First-principles data

According to r²SCAN, Bi2Hf6Ir in P-62m has a Hf–Ir nearest-neighbor distance of 2.66 Å and a Hf–Bi nearest-neighbor distance of 3.04 Å.

According to r2SCAN+U, Ba3O7Pu2 in C2/m has a Pu–O nearest-neighbor distance of 2.21 Å and a Ba–O nearest-neighbor distance of 2.53 Å.

At the r²SCAN level, AuPd2Zn5 in I4/mmm shows a Pd–Zn nearest-neighbor distance of 2.62 Å, an Au–Zn nearest-neighbor distance of 2.74 Å and a minimum Zn–Zn interatomic distance of 2.74 Å.

According to r²SCAN, Pt6ScZr in P4/mmm has a minimum Pt–Pt interatomic distance of 2.83 Å, a Sc–Pt nearest-neighbor distance of 2.83 Å and a Zr–Pt nearest-neighbor distance of 2.83 Å.

At the r²SCAN level, Ac5O12Ru2 in C2/m shows a Ru–O nearest-neighbor distance of 1.94 Å and an Ac–O nearest-neighbor distance of 2.50 Å.

According to r²SCAN, Cu4ScVZn2 in P4/mmm has a Cu–Zn nearest-neighbor distance of 2.53 Å, a V–Cu nearest-neighbor distance of 2.53 Å and a Sc–Cu nearest-neighbor distance of 2.66 Å.

At the r²SCAN level, BCoMn in Fmmm shows a minimum B–B interatomic distance of 2.10 Å, a Co–B nearest-neighbor distance of 2.16 Å and a Mn–B nearest-neighbor distance of 2.20 Å.

According to r2SCAN+rVV10, Br10CuY6 in P-1 has an Y–Cu nearest-neighbor distance of 2.65 Å and an Y–Br nearest-neighbor distance of 2.80 Å.

At the r²SCAN level, Fe3Rh3Pd2 in Immm shows a Fe–Pd nearest-neighbor distance of 2.49 Å and a Fe–Rh nearest-neighbor distance of 2.56 Å.

According to r²SCAN, AgGeHf in I4/mmm has a Hf–Ge nearest-neighbor distance of 2.69 Å and a minimum Ag–Ag interatomic distance of 2.74 Å.

According to r²SCAN, Ga2Rh4ScY in P4/mmm has a Rh–Ga nearest-neighbor distance of 2.69 Å, a Sc–Rh nearest-neighbor distance of 2.69 Å and an Y–Rh nearest-neighbor distance of 2.77 Å.

According to r2SCAN+rVV10, S4SnY2 in C2/m has an Y–S nearest-neighbor distance of 2.67 Å and a Sn–S nearest-neighbor distance of 2.86 Å.